r²SCAN ΔSCF on r²SCAN+rVV10 geometries predicts that a C atom (in C5HF6O2; bonded to 3 F and C; C-F 1.33 to 1.35 Å, C-C 1.55 Å) of reacted hexafluoroacetylacetone (enol) (split into C5HF6O2 (on Si) and H (on O)) on dried a-SiO2 with strained, exposed Si atoms and 1.4 free OH groups per nm² (surface coverage 0.69 nm⁻²) (remark: its lab check passed, but had no case like this; one small patch, and a learned potential made the glass; the surface is metastable, as it has a lower form; other products may be lower) has a C 1s core-electron binding energy (CEBE) from the adsorbate-free substrate's vacuum level on a scale anchored to one measured line of 298.00 eV.

r2SCAN predicts that an In atom (bonded to 6 O; 3.19 Å from the defect) at interstitial H (charge -1; as a hydroxyl; nearest metals Ga at 2.4 Å, In at 2.5 Å, In at 2.8 Å, In at 3.2 Å and Zn at 3.3 Å) in amorphous InGaZnO4 (cooled at 3 K/ps) (remark: not checked against measurements; a learned potential made the glass; it may ionize in a larger cell; metals trap two of the electrons, and in HSE06 such forms are almost never as stable as charge +1; includes a lasting rearrangement of the glass; without the cell's charged background, about 0.2 eV higher per unit of positive charge; with the core hole its sign may differ) has an In 1s binding energy shift without final-state effects, relative to the In average in the defect-free film of 0.33 eV and an initial-state In 1s core-level shift (CLS) from the same atom's binding energy in the pristine structure of 0.21 eV.